[r2SCAN+rVV10] Rh(001) on CaO(001) (rock salt structure) (remark: this method failed a lab check: a work of adhesion's change between two substrates): interfacial cleavage energy = 1.18 J/m2, interfacial work of adhesion (bounded above by 2γ of the metal) = 1.18 J/m2, Young's contact angle = 128 deg
[r2SCAN+rVV10] CaO(100)/BaO(100) stack: work of separation (WoS) = 0.443 J/m2, minimum interfacial distance = 2.47 Å, interface dipole Δ = 0.235 eV